Simulation summary

Q: What does DFT (r2SCAN) give for a substitutional Ga impurity at the Cd site in CdZn3SeTe3 [R3m] (1 in 4)?
A: The substitution energy is 1.27 eV.

Task: estimate the PET-OMat-S (machine-learned potential) result for La2PdNiSb2 [P-6m2].
Answer: elastic constant C44 34.76 GPa, Poisson's ratio (Hill average) 0.333, longitudinal speed of sound in a polycrystal 3.895 km/s, transverse speed of sound in a polycrystal 1.947 km/s and elastic Debye temperature 223.1 K

Task: estimate the DFT (PBEsol) result for KRuPb2O6 [P21/c].
Answer: net magnetic moment 0.10 μB per atom

Task: estimate the DFT (r2SCAN) result for InMnI3 [C2/m] (remark: not the ground state).
Answer: calculated band gap 1.85 eV

Q: What does PET-OMat-S (machine-learned potential) give for NiAg2Cu2Al5 [Cm]?
A: The volume is 15.2 Å³ per atom.

Task: estimate the DFT (r2SCAN) result for Ni2SnS4 [Fd-3m].
Answer: density of states within about 0.4 eV of the Fermi level 0.749 states/eV per atom

Q: What does DFT (r2SCAN) give for a substitutional Ag impurity at the Ge site in germanium(IV) selenide (GeSe2) [I-42d] (1 in 10)?
A: The lattice constant a is 5.992 Å, the lattice constant c is 9.350 Å, the mean distance from the doped site to its 4 nearest neighbours is 2.518 Å and the change in volume per atom is -0.788 %.

Task: estimate the rev-vdW-DF2 result for silver indium diselenide (AgInSe2) [Pna21] (remark: doubtful: it includes the strain energy of another functional's geometry).
Answer: formation energy -0.35 eV per atom
When AgInSe2 (I-42d) is measured, the formation enthalpy is -241.8 kJ/mol.

Q: What does DFT (r2SCAN) give for the neutral Mg vacancy (next to 12 Co and 4 Mg) in Mg3NbCo8 [P3m1] (36-atom cell)?
A: The mean outward shift of the defect site's first shell of neighbours is -0.022 Å and the largest shift of a host atom is 0.178 Å.

Task: estimate the r2SCAN+rVV10 result for Au substituting for Pd (site 1 of 2) in Pd2In [Pnma] (1 in 16).
Answer: substitution energy 0.36 eV

Q: What does vdW-DF-cx give for the neutral P vacancy (6-fold site) in Cs3RbAu2P2 [Pm] (32-atom cell, from the pure elements) (remark: doubtful: it includes the strain energy of another functional's geometry)?
A: The formation energy is 3.10 eV.

Q: What does DFT (r2SCAN) give for the (100) surface plane of Cu2Ru3O8 [C2/m] (14.1 Å film)?
A: The density of states within about 0.2 eV of the Fermi level is 0.379 states/eV per atom, the spin polarisation near the Fermi level is -66.52 % and the largest spin moment on one atom is 1.190 μB.

Q: What does r2SCAN+D4 give for the (100) surface of Cu5Al2Si [I4/mmm] (3.8 Å film)?
A: The work function is 4.52 eV.

Q: What does MACE-MPA-0 (machine-learned potential) give for Pt4NiAg [P4/mmm]?
A: The volume is 15.2 Å³ per atom.

Q: What does hybrid DFT (HSE06) give for the (10-10) surface plane of Cu11Al [P-62m] (3.8 Å film)?
A: The density of states within about 0.2 eV of the Fermi level is 0.258 states/eV per atom.

Q: What does DFT (r2SCAN) give for the neutral Ba vacancy in BaYPt2P2 [P-3m1] (24-atom cell)?
A: The mean outward shift of the defect site's first shell of neighbours is -0.009 Å and the largest shift of a host atom is 0.016 Å.

Task: estimate the r2SCAN+D3(BJ) result for a substitutional Ta impurity at the Hf site (site 2 of 2) in ordered Hf0.8Zr0.2S2 [P-3m1] (1 in 12).
Answer: lattice constant a 3.618 Å, lattice constant c 29.34 Å, mean distance from the doped site to its 6 nearest neighbours 2.486 Å and change in volume per atom -1.121 %

Task: estimate the r2SCAN+D3(BJ) result for a two-dimensional crystal of NpSe3 [P21/m] (1 layer).
Answer: calculated band gap 0.00 eV

Task: estimate the HSE12s result for the (100) surface of MnFe2Pt [I4/mmm] (3.6 Å film) (remark: not the ground state).
Answer: calculated band gap 0.00 eV

Task: estimate the DFT (r2SCAN) result for the (100) surface of MgC2 [P42/mnm] (7.8 Å film).
Answer: electron affinity 3.81 eV

Task: estimate the DFT (r2SCAN) result for the (100) surface plane of LaPt2Ge [Pnma] (3.8 Å film) (remark: doubtful).
Answer: density of states within about 0.2 eV of the Fermi level 0.526 states/eV per atom

Task: estimate the DFT (LDA) result for CsLiBr2 [Immm].
Answer: formation energy -1.93 eV per atom

Q: What does DFT (r2SCAN) give for Mn4CoAl5 [P4/mmm]?
A: The net magnetic moment is 1.05 μB per atom.

Task: estimate the hybrid DFT (HSE06) result for Pb4SnSTe4 [Cm] (remark: doubtful: it includes the strain energy of another functional's geometry).
Answer: formation energy -0.42 eV per atom

Q: What does GFN1-xTB (tight binding) give for ordered Ge0.25Si0.75 [Pmmn]?
A: The calculated widest gap near the Fermi level is 0.253 eV and the calculated gap between filled and empty levels is 0.253 eV.

Task: estimate the PET-OMAD-S (machine-learned potential) result for La2WMoC3 [Cm].
Answer: bulk modulus 127 GPa

Q: What does DFT (r2SCAN) give for a substitutional As impurity at the S site in BaIn2S2Se2 [Cccm] (1 in 8)?
A: The net spin moment of the cell is 1 μB and the largest spin moment on one atom is 0.479 μB.

Task: estimate the DFT (PBEsol) result for the (100) surface plane of WCo2Pt [I-4m2] (3.7 Å film).
Answer: net magnetic moment 0.44 μB per atom

Q: What does hybrid DFT (HSE06) give for a neutral Pd-on-Co antisite in La2CoPdC [P4/mmm] (30-atom cell, from the pure elements) (remark: doubtful: it includes the strain energy of another functional's geometry)?
A: The formation energy is -1.14 eV.

Q: What does r2SCAN+rVV10 give for Sn3AsTe2 [C2/m] (remark: doubtful: it includes the strain energy of another functional's geometry)?
A: The formation energy is -0.18 eV per atom.

Q: What does vdW-DF2 give for CsHg2TlTe4 [I222] (remark: doubtful: it includes the strain energy of another functional's geometry)?
A: The formation energy is -0.28 eV per atom.

Task: estimate the HISS result for the (100) surface plane of Mg2Cd3S3Se2 [Imm2] (8.3 Å film).
Answer: ionization potential 6.79 eV